According to ωB97M-V/SMD//B3LYP-D4, the third intermediate in the aqueous cleavage of the Ge-O bond of Ge(OH)2F-OSiH3 (a cluster model of SiGe's oxide) by F⁻ (3 further explicit waters, etchant at 1 mol/L, associative path; at this point: adduct) has a Ge(central)–O(leaving) Wiberg index of 0.28, an IAO charge on the central Ge atom of 1.75 e and an IAO atomic charge on the departing O atom of -0.85 e.

According to ωB97M-V/SMD//B3LYP-D4, the second intermediate in the aqueous cleavage of the Ge-O bond of GeCl3-OGeH3 (a cluster model of GeO2) by HF with H3O⁺ (3 further explicit waters, etchant at 1 mol/L, its parts already together, associative path; at this point: adduct) has a Ge(central)–O(leaving) Wiberg index of 0.61, an IAO charge on the central Ge atom of 1.31 e, an IAO atomic charge on the departing O atom of -0.78 e and a Wiberg index of the Ge–F bond just formed of 0.45.

At the ωB97M-V/SMD//B3LYP-D4 level, the second transition state in the aqueous cleavage of the Ge-O bond of Ge(OH)3-OSi(OH)3 (a cluster model of SiGe's oxide) by water (3 further explicit waters, in pure water, associative path; at this point: 2 H transfers) shows a Ge(central)–O(leaving) Wiberg index of 0.55, an IAO charge on the central Ge atom of 1.72 e and an IAO atomic charge on the departing O atom of -1.02 e.

At the ωB97M-V/SMD//B3LYP-D4 level, the third intermediate in the aqueous cleavage of the Ge-O bond of GeF3-OGe(OH)3 (a cluster model of GeO2) by H2O2 (keeping its O-O bond) (3 further explicit waters, etchant at 1 mol/L, associative path; at this point: adduct) shows a Ge(central)–O(leaving) Wiberg index of 0.63, an IAO charge on the central Ge atom of 1.80 e and an IAO atomic charge on the departing O atom of -0.95 e.

At the ωB97M-V/SMD//B3LYP-D4 level, the intermediate in the aqueous cleavage of the Ge-O bond of Ge(OH)3-OSiH3 (a cluster model of SiGe's oxide) by NH2OH (by its O) (3 further explicit waters, etchant at 1 mol/L, associative path; at this point: adduct) shows a Ge(central)–O(leaving) Wiberg index of 0.56, an IAO charge on the central Ge atom of 1.71 e and an IAO atomic charge on the departing O atom of -0.99 e.

At the ωB97M-V/SMD//B3LYP-D4 level, TS2 for Ge–O cleavage in Ge(OH)2F-OGe(OH)3 (GeO2 cluster model) by HF + H3O⁺ in water (3 further explicit waters, etchant at 1 mol/L, its parts already together, associative path; at this point: H transfer) shows a Ge(central)–O(leaving) Wiberg index of 0.47, an IAO charge on the central Ge atom of 1.84 e and an IAO atomic charge on the departing O atom of -0.84 e.

At the ωB97M-V/SMD//B3LYP-D4 level, the second intermediate in the aqueous cleavage of the Ge-O bond of GeCl2(OH)-OGeH3 (a cluster model of GeO2) by H2O2 (keeping its O-O bond) (3 further explicit waters, etchant at 1 mol/L, associative path; at this point: adduct) shows a Ge(central)–O(leaving) Wiberg index of 0.49, an IAO charge on the central Ge atom of 1.43 e and an IAO atomic charge on the departing O atom of -0.78 e.

According to ωB97M-V/SMD//B3LYP-D4, the second intermediate in the aqueous cleavage of the Ge-O bond of Ge(OH)3-OGe(OH)3 (a cluster model of GeO2) by HF2⁻ with NH4⁺ (3 further explicit waters, etchant at 1 mol/L, its parts already together, associative path; at this point: adduct) has a Ge(central)–O(leaving) Wiberg index of 0.39, an IAO charge on the central Ge atom of 1.78 e, an IAO atomic charge on the departing O atom of -0.81 e and a Wiberg index of the Ge–F bond just formed of 0.52.

According to ωB97M-V/SMD//B3LYP-D4, the first intermediate in the aqueous cleavage of the Ge-O bond of GeH2(SiH3)-OH (a cluster model of SiGe) by F⁻ (3 further explicit waters, etchant at 1 mol/L, associative path; at this point: adduct) has a Ge(central)–O(leaving) Wiberg index of 0.54, an IAO charge on the central Ge atom of 0.67 e, an IAO atomic charge on the departing O atom of -0.90 e and a Wiberg index of the Ge–F bond just formed of 0.24.

At the ωB97M-V/SMD//B3LYP-D4 level, the first transition state in the aqueous cleavage of the Ge-O bond of Ge(OH)3-OSi(OH)3 (a cluster model of SiGe's oxide) by H3PO4 (3 further explicit waters, etchant at 1 mol/L, associative path; at this point: Ge-O forms) shows a Ge(central)–O(leaving) Wiberg index of 0.71, an IAO charge on the central Ge atom of 1.75 e, an IAO atomic charge on the departing O atom of -0.98 e and a Wiberg bond order of the Ge–O bond being formed of 0.21.

According to ωB97M-V/SMD//B3LYP-D4, the first transition state in the aqueous cleavage of the Ge-O bond of Ge(OH)3-OGe(OH)3 (a cluster model of GeO2) by H2O2 (keeping its O-O bond) (3 further explicit waters, etchant at 1 mol/L, associative path; at this point: Ge-O forms and H transfer) has a Ge(central)–O(leaving) Wiberg index of 0.69, an IAO charge on the central Ge atom of 1.72 e, an IAO atomic charge on the departing O atom of -0.95 e and a Wiberg bond order of the Ge–O bond being formed of 0.37.

According to ωB97M-V/SMD//B3LYP-D4, the TS2 structure on the Ge–O cleavage pathway of Ge(OH)2F-OGe(OH)3 (a molecular model of GeO2) reacting with H3PO4 in water (3 further explicit waters, etchant at 1 mol/L, associative path; at this point: H transfer) has a Ge(central)–O(leaving) Wiberg index of 0.43, an IAO charge on the central Ge atom of 1.79 e and an IAO atomic charge on the departing O atom of -0.86 e.